With HISS, we obtain for an Au substitutional on Ir in Sr2CaLaIr [No. 123] (substitution level 1/6) a density of states within about 0.4 eV of the Fermi energy of 0.677 states/eV per atom.
Calculations on Pb substituting for Ge in Fe6GaGe [P4/mmm] (1 in 4) with PBEsol yield a density of states within about 0.4 eV of the Fermi energy of 0.681 states/eV per atom, a spin polarisation near the Fermi level of -48.31 %, a net spin magnetisation per cell of 53.52 Bohr magnetons and a maximum atom-resolved spin moment of 2.283 Bohr magnetons.
Calculations on ordered Sr0.5Ca1.5Zn [No. 99] with rev-vdW-DF2 yield a density of states within about 0.4 eV of the Fermi energy of 0.854 states/eV per atom.
Calculations on NbSn2Te4Se2 [C2/m] with HSE06+D3(BJ) yield a density of states within about 0.4 eV of the Fermi energy of 0.284 states/eV per atom.
With r2SCAN, we obtain for a neutral Ir-on-Ti antisite defect in Ti2Ir6B [No. 123] (36 atoms per supercell) a density of states within about 0.4 eV of the Fermi energy of 0.573 states/eV per atom.
With rev-vdW-DF2, we obtain for a neutral missing Ag atom in HfAuAg [No. 107] (27 atoms per supercell) a density of states within about 0.4 eV of the Fermi energy of 0.517 states/eV per atom.
With LDA, we obtain for a Cd substitutional on Ir in L10 NbIr (substitution level 1/16) a density of states within about 0.4 eV of the Fermi energy of 0.766 states/eV per atom.
With r2SCAN, we obtain for RuCu8 [C2/m] a density of states within about 0.4 eV of the Fermi energy of 0.660 states/eV per atom.